Simulation summary

When the thallium gold bromide TlAuBr<sub>4</sub> (I4/mcm) is calculated with DD-RSH-CAM with spin-orbit coupling, the calculated band gap is 1.42 eV.
We ran G0W0 with spin-orbit coupling on the rubidium iridium thallium hydride Rb<sub>2</sub>IrTlH<sub>6</sub> (Fm-3m) and found that its calculated band gap is 2.65 eV.